TiPtS4 (space group P2/m, #10)
functional: revTPSS
remark: doubtful: it includes the strain energy of another functional's geometry
formation energy: -0.73 eV/atom

AuPd2Ge (space group Fm-3m, #225)
functional: DFT-PBE
formation energy: -0.22 eV/atom

BaSc2ZrO6 (space group P4/mmm, #123)
functional: DFT-r2SCAN
formation energy: -3.18 eV/atom

PtRu2NiSi4 (space group Pm, #6)
functional: DFT-PBEsol
formation energy: -0.70 eV/atom

GePb3C3Sn (space group P3m1, #156)
functional: rev-vdW-DF2
remark: doubtful: it includes the strain energy of another functional's geometry
formation energy: 1.17 eV/atom

Ta2Zr2C3Si (space group R3m)
functional: r2SCAN+rVV10
remark: doubtful: it includes the strain energy of another functional's geometry
formation energy: -0.75 eV/atom

CsTlHfF6 (space group P3m1, #156)
functional: DFT-r2SCAN
remark: doubtful: it includes the strain energy of another functional's geometry
formation energy: -3.42 eV/atom

FeNiSi4 (space group R-3m, #166)
functional: DFT-PBEsol
remark: doubtful: it includes the strain energy of another functional's geometry
formation energy: -0.48 eV/atom